With HISS, we obtain for C12H8AgN5O3 (space group C2) (at 2 GPa) a theoretical smallest direct gap of 3.596 eV. Calculations on zinc-blende IrN with rMS-RPBEl yield a density of states within about 0.2 eV of the Fermi level of 0.606 states/eV per atom and a mean Fermi velocity of 5.754 10⁵ m/s.